{"formula": "Au5Sn", "sg": "R32", "case": "-1.5% biaxial strain in the (0001) plane", "xc": "r²SCAN", "DOS near E_F (about ±0.2 eV) [states/eV per atom]": 0.239}